First-principles data

r2SCAN predicts that KY2FeS5 (space group P3m1) has an energy gain of the lowest magnetic state found (collinear or noncollinear) over the trial's own order of 0.7 meV per magnetic atom, a noncollinear stabilization energy with the crystal structure held fixed of 19.4 meV per magnetic atom, an angle between the nearest non-collinear spins of 120 degrees, an E(lowest collinear) − E(noncollinear) of 0.7 meV per magnetic atom, a stabilisation energy of non-coplanar magnetic order with respect to the lowest-energy planar or collinear order of 0.0 meV per magnetic atom and an energy of the FM state above the lowest magnetic order (collinear or noncollinear) of 327 meV per magnetic atom.